Simulation summary

formula, symmetry, case, theory, remark, result
intermetallic Mg₂AuAg, P4/mmm, "Cd_Mg defect, 1 out of 16", r2SCAN+SOC, -, DOS within ~0.4 eV of EF 0.272 states/eV per atom
cubic Laves phase YbPt₂, -, -, rMS-RPBEl, -, DOS within ~0.4 eV of EF 0.589 states/eV per atom
intermetallic CoAgCu₆, P4/mmm, "neutral Co_Cu defect (next to 4 Co and 8 Cu), 32 atoms per supercell", BEEF-vdW, -, DOS within ~0.4 eV of EF 0.612 states/eV per atom; spin polarization P close to the Fermi level -52.95 %; total spin magnetic moment of the cell 6.75 μB; maximum local spin moment 1.700 μB
intermetallic V₅Ga₃, I4̄m2, "neutral Hᵢ defect, 32 atoms per supercell", HSE, -, DOS within ~0.4 eV of EF 0.417 states/eV per atom
intermetallic NpIr₂, Fd3̄m, "Sr_Np defect, 1 out of 8", HSE, -, DOS within ~0.4 eV of EF 0.624 states/eV per atom; spin polarization P close to the Fermi level 41.50 %; total spin magnetic moment of the cell 25.94 μB; maximum local spin moment 3.659 μB
La₂Rh₄AlGe₃ (lanthanum rhodium aluminum germanide), P4̄m2, -, HISS, -, DOS within ~0.4 eV of EF 0.480 states/eV per atom
ZrRh₃Ge₂ (zirconium rhodium germanide), P6₃/mmc, "neutral Ge_Rh defect (11-fold site), 36 atoms per supercell", mBEEF, -, DOS within ~0.4 eV of EF 0.396 states/eV per atom
inverse Heusler Mn2CoGe, F-43m, "In substituting for Ge, 1 in 8", GGA-PBEsol, doubtful, DOS within ~0.4 eV of EF 0.764 states/eV per atom; spin polarization P close to the Fermi level 58.93 %; total spin magnetic moment of the cell 23.01 μB; maximum local spin moment 2.731 μB
ordered Ba₀.₇₅Ca₀.₂₅, C2/m, "Hf_Ca defect, 1 out of 8", HSE, -, DOS within ~0.4 eV of EF 1.408 states/eV per atom
V₄N₂PAs, P6̄m2, "Cl_N defect, 1 out of 8", HSE, -, DOS within ~0.4 eV of EF 0.391 states/eV per atom
intermetallic VFe₂Pt₉, P4/mmm, -, r²SCAN, -, DOS within ~0.4 eV of EF 0.779 states/eV per atom; spin polarization P close to the Fermi level -8.03 %; maximum local spin moment 3.634 μB
ScInTe₂ (scandium indium telluride), R3m, "neutral Hᵢ defect, 28 atoms per supercell", HSE, -, DOS within ~0.4 eV of EF 0.089 states/eV per atom
ordered Hf₀.₅Ti₀.₅As₀.₅P₀.₅, P6₃mc, "Te_P defect, 1 out of 8", HSE, -, DOS within ~0.4 eV of EF 0.278 states/eV per atom
manganese diboride, P6/mmm, "Br_B defect, 1 out of 16", GGA-PBEsol, -, DOS within ~0.4 eV of EF 0.451 states/eV per atom; spin polarization P close to the Fermi level -10.43 %; total spin magnetic moment of the cell 2.632 μB; maximum local spin moment 2.727 μB
copper sesquioxide, Cmmm, "Cd_Cu defect (site 2 of 3), 1 out of 12", BLYP, -, DOS within ~0.4 eV of EF 0.651 states/eV per atom; spin polarization P close to the Fermi level -0.95 %; total spin magnetic moment of the cell 0.404 μB; maximum local spin moment 0.023 μB
intermetallic RhAu₇, Fm3̄m, -, r2SCAN+D3(BJ)-ATM+SOC, -, DOS within ~0.4 eV of EF 0.561 states/eV per atom
ordered Sn₀.₅Si₀.₁₂₅Ge₀.₃₇₅, Pmm2, "neutral V_Sn defect (site 4 of 4), 32 atoms per supercell", HSE, -, DOS within ~0.4 eV of EF 0.178 states/eV per atom
Pd₆S (palladium sulfide), P3̄1c, -, r²SCAN, -, DOS within ~0.4 eV of EF 0.585 states/eV per atom
Pd₂Se₃ (palladium selenide), R3̄c, -, r²SCAN, -, DOS within ~0.4 eV of EF 0.475 states/eV per atom
Ti3Pd, Pm-3n, "Hg substituting for Pd, 1 in 8", EV93, -, DOS within ~0.4 eV of EF 1.302 states/eV per atom
intermetallic V₃Cr₃Mn₂, Pmmm, -, optB86b-vdW, -, DOS within ~0.4 eV of EF 0.647 states/eV per atom
VRu3, Cmcm, -, HISS, -, DOS within ~0.4 eV of EF 0.915 states/eV per atom
ordered SrMg₀.₂₅Zn₀.₇₅, Pmm2, -, GGA-PBEsol, -, DOS within ~0.4 eV of EF 0.917 states/eV per atom
Pd₆Ag₂Ge (palladium silver germanide), P6̄2m, "neutral Ge_Ag defect, 27 atoms per supercell", OFR2, -, DOS within ~0.4 eV of EF 0.475 states/eV per atom